Computed values

Crystal & Symmetry & System & Theory & Remark & Isotropic ²⁹Si hyperfine coupling a [MHz] & Axial ²⁹Si hyperfine coupling b (A∥ = a + 2b) [MHz] \\
\hline
4H-carborundum & P6$_3$mc, No. 186 & vanadium on the Si site next to F on the C site, 4H polytype, charge +3, spin 1/2, on the quasi-cubic site of C and the quasi-cubic site of Si, about C1 symmetry, nucleus: Si with 4 C at 1.86 to 1.90 Å, 3.23 Å from the atom with the most spin & PBEsol on HSE06 geometries & the isotropic part lacks core polarization & -11.9 & -0.84 \\